Calculations on a surface Zn atom (bonded to 5 O; 1.2 Å below the adsorbate-free surface's top heavy atom; one of 2 alike) beside intact adsorbed iPrOH on hydroxylated w-ZnO(0001) with a bridging OH coverage of 5.6 nm⁻² (coverage = 0.92/nm2) with HSE06 ΔSCF on r2SCAN+rVV10 geometries (remark: the slab has an unscreened polarization field; the slab's own field lowers the top's lines by roughly 0.2 eV against the substrate's; at best metastable, as a reacted form is lower; a bond of the surface opens) yield a ΔEB(Zn 2p3/2) relative to the substrate line of 0.05 eV.